## trigonal CaZn2P2(0001)/hexagonal MoSe2(0001) junction
r2SCAN+rVV10 with HSE06 band edges results
valence band lineup (CaZn2P2 measured from MoSe2): 0.686 eV
conduction band lineup (CaZn2P2 measured from MoSe2): 0.782 eV

## C54 RuAl2(111)/hexagonal BN(0001) junction
r2SCAN+rVV10 with HSE06 band edges results
valence band lineup (RuAl2 measured from BN): 3.36 eV
conduction band lineup (RuAl2 measured from BN): -1.56 eV

## α-GaF3(01-12)/tetragonal Sr3SiO5(110) junction
r2SCAN+rVV10 with HSE06 band edges results
valence band lineup (GaF3 measured from Sr3SiO5): -4.67 eV
conduction band lineup (GaF3 measured from Sr3SiO5): -2.52 eV

## cubic CaO(100)/tetragonal BaSe3(001) junction
r2SCAN+rVV10 with HSE06 band edges results
valence band lineup (CaO measured from BaSe3): 0.853 eV
conduction band lineup (CaO measured from BaSe3): 4.31 eV

## rhombohedral AgInO2(01-12)/tetragonal HgCdTe2(001) [zincblende (100)] junction
r2SCAN+rVV10 with HSE06 band edges results
valence band lineup (AgInO2 measured from HgCdTe2): -1.11 eV
conduction band lineup (AgInO2 measured from HgCdTe2): 0.0742 eV

## F-43m ZnTe(110) on P212121 BeO2H2(001)
r2SCAN+rVV10 with HSE06 band edges results
valence band lineup (ZnTe measured from BeO2H2): 4.22 eV
conduction band lineup (ZnTe measured from BeO2H2): -1.35 eV

## orthorhombic YFeO3(100)/cubic Si(110) junction
r2SCAN+rVV10 with HSE06 band edges results
valence band lineup (YFeO3 measured from Si): -2.25 eV
conduction band lineup (YFeO3 measured from Si): 0.264 eV

## tetragonal WO3(001)/scheelite-type CaZnF4(001) junction
r2SCAN+rVV10 with HSE06 band edges results
valence band lineup (WO3 measured from CaZnF4): 1.06 eV
conduction band lineup (WO3 measured from CaZnF4): -5.10 eV

## polar orthorhombic ZrO2(100)/cubic BeSe(100) junction, fit 2
r2SCAN+rVV10 with HSE06 band edges results
valence band lineup (ZrO2 measured from BeSe): -3.28 eV
conduction band lineup (ZrO2 measured from BeSe): -1.12 eV

## monoclinic BaBiO3(010)/orthorhombic Zn2SnO4(100) [spinel (110)] junction
r2SCAN+rVV10 with HSE06 band edges results
valence band lineup (BaBiO3 measured from Zn2SnO4): 1.15 eV
conduction band lineup (BaBiO3 measured from Zn2SnO4): -1.08 eV

## rhombohedral IrF3(01-12)/orthorhombic Ca2Ge(001) junction
r2SCAN+rVV10 with HSE06 band edges results
valence band lineup (IrF3 measured from Ca2Ge): -0.916 eV
conduction band lineup (IrF3 measured from Ca2Ge): 1.62 eV

## PbFCl-type LaSF(001)/orthorhombic LaYO3(100) junction
r2SCAN+rVV10 with HSE06 band edges results
valence band lineup (LaSF measured from LaYO3): 0.632 eV
conduction band lineup (LaSF measured from LaYO3): -3.37 eV

## rhombohedral RbLaS2(0001)/α-Li2O(111) junction
r2SCAN+rVV10 with HSE06 band edges results
valence band lineup (RbLaS2 measured from Li2O): 2.00 eV
conduction band lineup (RbLaS2 measured from Li2O): -1.24 eV

## trigonal BaMg2Bi2(0001)/hexagonal MoSe2(0001) junction, fit 2
r2SCAN+rVV10 with HSE06 band edges results
valence band lineup (BaMg2Bi2 measured from MoSe2): 1.42 eV
conduction band lineup (BaMg2Bi2 measured from MoSe2): 0.592 eV

## Fm-3m RbCl(100) on Fm-3m PbTe(100)
r2SCAN+rVV10 with HSE06 band edges results
valence band lineup (RbCl measured from PbTe): -3.07 eV
conduction band lineup (RbCl measured from PbTe): 2.84 eV

## cubic Cu3TaSe4(110)/rhombohedral KSmS2(10-14) junction
r2SCAN+rVV10 with HSE06 band edges results
remark: 4f levels left out
valence band lineup (Cu3TaSe4 measured from KSmS2): 0.524 eV
conduction band lineup (Cu3TaSe4 measured from KSmS2): -0.173 eV

## Fm-3m PbSe(100) on R-3m KNdS2(10-14)
r2SCAN+rVV10 with HSE06 band edges results
remark: 4f levels left out
valence band lineup (PbSe measured from KNdS2): 1.80 eV
conduction band lineup (PbSe measured from KNdS2): -0.965 eV

## cubic Na2Se(111)/tetragonal BaTiO3(100) junction, fit 2
r2SCAN+rVV10 with HSE06 band edges results
valence band lineup (Na2Se measured from BaTiO3): 1.90 eV
conduction band lineup (Na2Se measured from BaTiO3): 1.56 eV

## tetragonal MgF2(101)/trigonal Mg3Sb2(01-11) junction, fit 2
r2SCAN+rVV10 with HSE06 band edges results
valence band lineup (MgF2 measured from Mg3Sb2): -5.78 eV
conduction band lineup (MgF2 measured from Mg3Sb2): 3.33 eV

## rhombohedral RbDyS2(10-11)/cubic Si(100) junction
r2SCAN+rVV10 with HSE06 band edges results
remark: 4f levels left out
valence band lineup (RbDyS2 measured from Si): -1.65 eV
conduction band lineup (RbDyS2 measured from Si): 0.369 eV

## monoclinic La2Si2O7(011)/cubic MgS(100) junction
r2SCAN+rVV10 with HSE06 band edges results
valence band lineup (La2Si2O7 measured from MgS): -1.12 eV
conduction band lineup (La2Si2O7 measured from MgS): 2.00 eV

## P-3m1 BaMg2Sb2(0001) on Pm-3m BaSnO3(110), fit 2
r2SCAN+rVV10 with HSE06 band edges results
valence band lineup (BaMg2Sb2 measured from BaSnO3): 3.05 eV
conduction band lineup (BaMg2Sb2 measured from BaSnO3): 1.63 eV

## tetragonal CuGaTe2(110)/cubic BAs(110) junction
r2SCAN+rVV10 with HSE06 band edges results
valence band lineup (CuGaTe2 measured from BAs): -0.281 eV
conduction band lineup (CuGaTe2 measured from BAs): -0.836 eV

## rhombohedral TlSbTe2(0001)/stannite-type Cu2CdSnTe4(101) junction
r2SCAN+rVV10 with HSE06 band edges results
valence band lineup (TlSbTe2 measured from Cu2CdSnTe4): 0.371 eV
conduction band lineup (TlSbTe2 measured from Cu2CdSnTe4): -0.0301 eV

## wurtzite-stannite Cu2MgSiS4(010)/rhombohedral NaInSe2(01-12) junction
r2SCAN+rVV10 with HSE06 band edges results
valence band lineup (Cu2MgSiS4 measured from NaInSe2): 1.01 eV
conduction band lineup (Cu2MgSiS4 measured from NaInSe2): 2.34 eV

## Fm-3m NaBr(110) on Pmc21 ScAlN2(010) [wurtzite (10-10)]
r2SCAN+rVV10 with HSE06 band edges results
valence band lineup (NaBr measured from ScAlN2): -2.75 eV
conduction band lineup (NaBr measured from ScAlN2): -1.62 eV

## P63/mmc GaS(0001) on P-3m1 ThCu2P2(0001)
r2SCAN+rVV10 with HSE06 band edges results
valence band lineup (GaS measured from ThCu2P2): -1.57 eV
conduction band lineup (GaS measured from ThCu2P2): 0.359 eV

## orthorhombic AlGaN2(100) [wurtzite (11-20)]/columbite-type MgNb2O6(100) junction
r2SCAN+rVV10 with HSE06 band edges results
valence band lineup (AlGaN2 measured from MgNb2O6): 2.79 eV
conduction band lineup (AlGaN2 measured from MgNb2O6): 1.99 eV

## Cmcm BaZnOS(110) on I4/mmm Ba4As2O(110)
r2SCAN+rVV10 with HSE06 band edges results
valence band lineup (BaZnOS measured from Ba4As2O): -1.34 eV
conduction band lineup (BaZnOS measured from Ba4As2O): 0.902 eV

## tetragonal CdZnTe2(100) [zincblende (110)]/cubic AlAs(110) junction
r2SCAN+rVV10 with HSE06 band edges results
valence band lineup (CdZnTe2 measured from AlAs): 0.370 eV
conduction band lineup (CdZnTe2 measured from AlAs): -0.0803 eV

## trigonal TiS2(0001)/zircon-type ZrSiO4(100) junction
r2SCAN+rVV10 with HSE06 band edges results
valence band lineup (TiS2 measured from ZrSiO4): 2.58 eV
conduction band lineup (TiS2 measured from ZrSiO4): -3.29 eV

## trigonal CaCd2P2(10-11)/rhombohedral Ca2AsI(0001) junction, fit 2
r2SCAN+rVV10 with HSE06 band edges results
valence band lineup (CaCd2P2 measured from Ca2AsI): 0.905 eV
conduction band lineup (CaCd2P2 measured from Ca2AsI): 0.419 eV